DFT results

r2SCAN run on orthorhombic ZnMgO₂ [Pmc2₁, orthorhombic], Ce_Zn center, ordered phase of the alloy finished: nearest-neighbor Ce-O distance (charge state +1) = 2.22 Å, off-centre displacement of the Ce atom at charge +1 = 0.09 Å